{"formula": "chlorine-on-oxygen substitutional defect in InGaZnO₄ (amorphous, low density, 5.53 g/cm³)", "xc": "hybrid DFT (HSE06)", "remark": "a learned potential made the glass; not checked against measurements; the sites that gave a value needn't be typical", "site-to-site spread (1σ) in the reaction energy of filling V_O from ½Cl₂ (empty q = 0, filled q = +1, EF at the CBM) [eV]": 0.46, "site-to-site spread (1σ) in the reaction energy of filling V_O from ½Cl₂ (empty q = +2, filled q = +1, EF at the CBM) [eV]": 0.65}
{"formula": "alpha-quartz silica", "sg": "P3₂21", "case": "Cr diffusing interstitially, path: the lowest for long-range travel along one line, charge 0", "xc": "DFT (r2SCAN)", "remark": "a rival form or path lies close; the supercell may bias an open shell's anisotropy; not checked against measurements", "lowest eigenvalue of the saddle-point elastic dipole tensor relative to the orientation-averaged ground state (positive for lattice expansion) [eV]": -9.8, "intermediate principal component of the activation elastic dipole, saddle point minus orientation-averaged ground state (positive if it expands the crystal) [eV]": -0.9, "maximum eigenvalue of the elastic dipole difference P_saddle − ⟨Pgs⟩, with ⟨ ⟩ the average over orientations (positive = expansive) [eV]": 0.9}